{"formula": "Ta6Mo5Sb", "sg": "Immm", "xc": "DFT (r2SCAN)", "antimony 5p occupation number per atom": 3.4, "Sb 5p-band center vs. EF (occupied states) [eV]": -4.85}
{"formula": "Ba2Pd6GaBi", "sg": "C2/m", "xc": "DFT (r2SCAN)", "barium 5p occupation number per atom": 6.0, "Ba 5p-band center vs. EF (occupied states) [eV]": -13.61, "palladium 4d occupation number per atom": 9.5, "Pd 4d-band center vs. EF (occupied states) [eV]": -2.67, "gallium 4s occupation number per atom": 1.3, "Ga 4s-band center vs. EF (occupied states) [eV]": -6.82}
{"formula": "Mg2PaPuO8", "sg": "Cmmm", "xc": "DFT (r2SCAN)", "protactinium 6d occupation number per atom": 1.5, "occupied Pa 6d band center relative to the valence band maximum [eV]": -3.44, "protactinium 5f occupation number per atom": 1.6, "occupied Pa 5f band center relative to the valence band maximum [eV]": -1.90, "plutonium 6d occupation number per atom": 1.6, "occupied Pu 6d band center relative to the valence band maximum [eV]": -4.09}
{"formula": "MnNi14Al", "sg": "P4/mmm", "xc": "DFT (r2SCAN)", "manganese 3d occupation number per atom": 5.7, "Mn 3d-band center vs. EF (occupied states) [eV]": -2.74, "nickel 3d occupation number per atom": 8.8, "Ni 3d-band center vs. EF (occupied states) [eV]": -2.29, "aluminum 3p occupation number per atom": 2.7, "Al 3p-band center vs. EF (occupied states) [eV]": -4.40}
{"formula": "Mg4Rh5Ir", "sg": "P4/mmm", "xc": "DFT (r2SCAN)", "rhodium 4d occupation number per atom": 8.7, "Rh 4d-band center vs. EF (occupied states) [eV]": -2.13, "iridium 5d occupation number per atom": 7.8, "Ir 5d-band center vs. EF (occupied states) [eV]": -3.36}
{"formula": "Cu4AgAu5", "sg": "P4/mmm", "xc": "DFT (r2SCAN)", "copper 3d occupation number per atom": 9.8, "Cu 3d-band center vs. EF (occupied states) [eV]": -2.54, "silver 4d occupation number per atom": 9.9, "Ag 4d-band center vs. EF (occupied states) [eV]": -4.65, "gold 5d occupation number per atom": 9.8, "Au 5d-band center vs. EF (occupied states) [eV]": -4.77}
{"formula": "Sc2Mg5Zr", "sg": "Amm2", "xc": "DFT (r2SCAN)", "scandium 3d occupation number per atom": 2.1, "Sc 3d-band center vs. EF (occupied states) [eV]": -0.97, "zirconium 4d occupation number per atom": 3.7, "Zr 4d-band center vs. EF (occupied states) [eV]": -1.04}
{"formula": "PdCuAg", "sg": "Cmcm", "xc": "DFT (r2SCAN)", "palladium 4d occupation number per atom": 9.5, "Pd 4d-band center vs. EF (occupied states) [eV]": -2.41, "copper 3d occupation number per atom": 9.8, "Cu 3d-band center vs. EF (occupied states) [eV]": -2.36, "silver 4d occupation number per atom": 9.9, "Ag 4d-band center vs. EF (occupied states) [eV]": -4.67}
{"formula": "MoCrGaC", "sg": "P63mc", "xc": "DFT (r2SCAN)", "gallium 4p occupation number per atom": 2.1, "Ga 4p-band center vs. EF (occupied states) [eV]": -3.39, "carbon 2p occupation number per atom": 3.2, "C 2p-band center vs. EF (occupied states) [eV]": -4.92}
{"formula": "ordered K1.5Na0.5RhO3", "sg": "C2/m", "xc": "DFT (r2SCAN)", "potassium 3p occupation number per atom": 5.9, "K 3p-band center vs. EF (occupied states) [eV]": -13.84, "rhodium 4d occupation number per atom": 7.0, "Rh 4d-band center vs. EF (occupied states) [eV]": -3.23, "oxygen 2p occupation number per atom": 5.0, "O 2p-band center vs. EF (occupied states) [eV]": -3.42}
{"formula": "SrNb4O11", "sg": "P6322", "xc": "DFT (r2SCAN)", "niobium 4d occupation number per atom": 2.4, "occupied Nb 4d band center relative to the valence band maximum [eV]": -3.63, "oxygen 2p occupation number per atom": 4.9, "occupied O 2p band center relative to the valence band maximum [eV]": -2.20}
{"formula": "WMoPt3", "sg": "C2/m", "xc": "DFT (r2SCAN)", "tungsten 5d occupation number per atom": 4.9, "W 5d-band center vs. EF (occupied states) [eV]": -3.18, "molybdenum 4d occupation number per atom": 5.2, "Mo 4d-band center vs. EF (occupied states) [eV]": -3.02, "platinum 5d occupation number per atom": 8.8, "Pt 5d-band center vs. EF (occupied states) [eV]": -4.22}
{"formula": "SrAuAl4Ge2", "sg": "R-3m", "xc": "DFT (r2SCAN)", "germanium 4p occupation number per atom": 3.5, "Ge 4p-band center vs. EF (occupied states) [eV]": -2.54}
{"formula": "YAgZn2", "sg": "Cmcm", "xc": "DFT (r2SCAN)", "yttrium 4d occupation number per atom": 2.5, "Y 4d-band center vs. EF (occupied states) [eV]": -2.04, "silver 4d occupation number per atom": 9.8, "Ag 4d-band center vs. EF (occupied states) [eV]": -5.28, "zinc 3d occupation number per atom": 10, "Zn 3d-band center vs. EF (occupied states) [eV]": -7.37}
{"formula": "Cs3La2CeTe6", "sg": "C2/m", "xc": "r2SCAN+rVV10", "cerium 4f occupation number per atom": 1.2, "occupied Ce 4f band center relative to the valence band maximum [eV]": -0.15, "tellurium 5s occupation number per atom": 1.7, "occupied Te 5s band center relative to the valence band maximum [eV]": -10.47, "tellurium 5p occupation number per atom": 4.8, "occupied Te 5p band center relative to the valence band maximum [eV]": -1.94}
{"formula": "C21H13BF2N2S", "sg": "P-1", "xc": "r2SCAN+rVV10", "nitrogen 2p occupation number per atom": 3.5, "occupied N 2p band center relative to the valence band maximum [eV]": -5.90, "sulfur 3p occupation number per atom": 3.8, "occupied S 3p band center relative to the valence band maximum [eV]": -3.91, "fluorine 2p occupation number per atom": 5.5, "occupied F 2p band center relative to the valence band maximum [eV]": -5.12}